Calculated properties

O vacancy with 2 H added, near the interface between amorphous SiO2 and the amorphous InGaZnO4 beneath it (model 2), 0.5 Å from interface 2 on the amorphous SiO2 side / TASK (remark: one site in one model; the passivant doesn't stay bonded at the defect; includes a wider rearrangement of the stack; the same calculation in HSE06 missed its lab check) / transition level above valence band of amorphous InGaZnO4 (+4/+2): 0.56 eV
O vacancy decorated with NH near the interface of amorphous Al2O3 on amorphous InGaZnO4, 5.1 Å from interface 1 on the amorphous Al2O3 side / TASK (remark: one site in one model; one charge is only metastable; the glass itself may hold the carrier; the passivant doesn't stay bonded at the defect; the same calculation in HSE06 missed its lab check) / transition level above valence band of amorphous InGaZnO4 (+1/0): -0.68 eV
an O vacancy near the interface of amorphous HfO2 on amorphous InGaZnO4, 0.7 Å into the amorphous InGaZnO4 from interface 1, at a site bonded to 1 Hf + 1 In + 1 Zn / TASK (remark: one site in one model; a metastable level in HSE06; the glass itself may hold the carrier; a nearby site is lower; a lower state of another sort isn't counted; the same calculation in HSE06 missed its lab check) / transition level above valence band of amorphous InGaZnO4 (+1/0): 1.54 eV